DFT results

In4AlP3As2 [I-4m2]
functional: PBEsol
remark: without LO-TO splitting
highest zone-center phonon frequency: 356 cm⁻¹